| crystal | system | theory | remark | result |
|---|---|---|---|---|
| a free-standing (110) film of 8 cation layers cut from polar orthorhombic (Pca21) HfO2 | polar axis c, with 3 × (O added as a peroxide) on each face per 36 Å² cell | r2SCAN+rVV10 | not checked against measurements | effective coordination number in cation layer 7 (counted from the face with the higher vacuum level) 7.0; effective coordination number in cation layer 8 (counted from the face with the higher vacuum level) 6.7 |
| free-standing Hf0.5Zr0.5O2 slab (parent phase: monoclinic P21/c, orientation: (110), cation layers: 8) | Hf and Zr ordered in alternating planes, 2 × (O → 2 F) per face per 38 Å² surface cell | r2SCAN+rVV10 | not checked against measurements | effective coordination number in cation layer 7 (counted from the face with the higher vacuum level) 6.8; effective coordination number in cation layer 8 (counted from the face with the higher vacuum level) 5.5 |
| vacuum-separated ZrO2 (110) slab containing 7 cation planes and constructed from the non-centrosymmetric orthorhombic structure (space group Pca2_1) | polar axis along c, clean surfaces | r2SCAN+rVV10 | not checked against measurements | effective coordination number in cation layer 7 (counted from the face with the higher vacuum level) 5.2 |
| 13-cation-layer α-Al2O3(10-10) slab (corundum, R-3c) in vacuum | Miller indices referred to a 4.8 × 4.8 × 13.0 Å cell, clean surface | r2SCAN+rVV10 | not checked against measurements | effective coordination number in cation layer 7 (counted from the surface, mean of both faces) 5.8 |